compound, system, functional, remark, result
InGaZnO4 (amorphous), "O atom (neighbours Zn at 1.91 Å (which has 4 O), In at 2.09 Å (5 O), In at 2.18 Å (6 O), In at 2.27 Å (6 O)), defect-free quenched configuration #4", LAK ΔSCF on r²SCAN geometries, not checked against measurements; a learned potential made the glass, core-level O 1s binding-energy shift (relative to its element's mean in the defect-free film) 0.17 eV
"trimethylsilylated α-cristobalite SiO2(101) (2.4 OSiMe3/nm², 2.4 OH/nm²)", "O atom (in C3H6O2; bonded to C, and to Si of the surface) of reacted EtCOOH (turned into C4H9O2 (with CH3 from the slab, on Si)), areal coverage of 0.61 per square nanometer", r²SCAN ΔSCF on r²SCAN+rVV10 geometries, not checked against measurements; one of several forms of this termination; other products may be lower, core-level O 1s binding-energy shift (relative to O bonded to C in gaseous EtCOOH) -1.68 eV; initial-state part of the O 1s shift (relative to O bonded to C in gaseous EtCOOH) -0.45 eV; final-state (screening) part of the O 1s shift (relative to O bonded to C in gaseous EtCOOH) -1.23 eV